When Sn₂AuAg (P4/mmm) (with the lattice vectors of AgInSn₂) is calculated with HSE06 hybrid DFT, the density of states within about 0.2 eV of the Fermi level is 0.374 states/eV per atom.

When La₂O (P4/mmm) is calculated with r2SCAN meta-GGA, the density of states within about 0.2 eV of the Fermi level is 0.923 states/eV per atom, the mean Fermi velocity is 4.170 10⁵ m/s, the Drude plasma energy (mean over directions) is 5.277 eV, the Drude plasma energy (in the basal plane) is 5.183 eV, the Drude plasma energy (along c) is 5.460 eV and the resistivity times mean free path, ρλ (mean over directions) is 9.380 10⁻¹⁶ Ω m².

We ran PBEsol+SOC on Y3Sb2Te (P-3m1) and found that its density of states within about 0.2 eV of the Fermi level is 0.301 states/eV per atom.

When AlTi₅C₂ (P6̄m2) is calculated with r2SCAN meta-GGA, the density of states within about 0.2 eV of the Fermi level is 0.424 states/eV per atom.

We ran r2SCAN meta-GGA on MoNiGa (I4mm) and found that its density of states within about 0.2 eV of the Fermi level is 0.639 states/eV per atom, its mean Fermi velocity is 3.855 10⁵ m/s, its Drude plasma energy (mean over directions) is 5.003 eV, its Drude plasma energy (in the basal plane) is 5.371 eV, its Drude plasma energy (along c) is 4.170 eV and its resistivity times mean free path, ρλ (mean over directions) is 9.643 10⁻¹⁶ Ω m².

When Zr₂Hf (P6̄m2) is calculated with r2SCAN meta-GGA, the density of states within about 0.2 eV of the Fermi level is 0.925 states/eV per atom, the mean Fermi velocity is 3.217 10⁵ m/s, the Drude plasma energy (mean over directions) is 3.856 eV, the Drude plasma energy (in the basal plane) is 3.941 eV, the Drude plasma energy (along c) is 3.681 eV and the resistivity times mean free path, ρλ (mean over directions) is 13.73 10⁻¹⁶ Ω m².

When Nb₂Ta₄C₃ (P3m1) is calculated with r²SCAN+SOC, the density of states within about 0.2 eV of the Fermi level is 0.211 states/eV per atom.

When Ti₃Zr₃Ge₂P (P6̄2m) is calculated with LDA (VWN), the density of states within about 0.2 eV of the Fermi level is 0.375 states/eV per atom.

When BiNbTi₂ (P4/mmm) is calculated with r2SCAN meta-GGA, the density of states within about 0.2 eV of the Fermi level is 0.755 states/eV per atom and the mean Fermi velocity is 3.350 10⁵ m/s.

When BiInCdMg (Pmmm) (-2.4% uniaxial strain parallel to [001]) is calculated with vdW-DF-C09, the density of states within about 0.2 eV of the Fermi level is 0.411 states/eV per atom and the mean Fermi velocity is 9.349 10⁵ m/s.

When WTi₃ (Immm) is calculated with HSEsol+SOC, the density of states within about 0.2 eV of the Fermi level is 0.791 states/eV per atom and the mean Fermi velocity is 3.488 10⁵ m/s.

When titanium monoarsenide (P6̄m2) is calculated with AM05, the density of states within about 0.2 eV of the Fermi level is 0.858 states/eV per atom, the mean Fermi velocity is 2.454 10⁵ m/s, the spin polarisation near the Fermi level is -18.52 % and the largest spin moment on one atom is 0.508 μB.

We ran r²SCAN+SOC on Cu₄TiMg (Cmmm) and found that its density of states within about 0.2 eV of the Fermi level is 0.408 states/eV per atom.

When SnNiCoMn (F4̄3m) (with the lattice vectors of MnCoNiAl) is calculated with r²SCAN+rVV10, the density of states within about 0.2 eV of the Fermi level is 0.527 states/eV per atom, the mean Fermi velocity is 4.236 10⁵ m/s, the spin polarisation near the Fermi level is -42.19 % and the largest spin moment on one atom is 3.579 μB.

When Ti2RhNi (P4/mmm) is calculated with MS-PBEl, the density of states within about 0.2 eV of the Fermi level is 1.058 states/eV per atom and the mean Fermi velocity is 2.723 10⁵ m/s.

When Sc2HfTe4 (Cmmm) (+1% biaxial strain in the (001) plane) is calculated with BEEF-vdW, the density of states within about 0.2 eV of the Fermi level is 0.663 states/eV per atom, the energy relative to the unstrained cell is 1.657 meV/atom and the mean in-plane stress, positive in tension is 0.930 GPa.